Computed values

[AMSET (on r2SCAN's bands)] SrHfO3 (space group Pnma), wavelength: 193, thickness: 2000, diameter: 80, bias: 5, gap: HSE06, bands: semilocal: mobility of electrons in the photodiode = 37.5 cm²/(V s), mobility of holes in the photodiode = 3.2 cm²/(V s)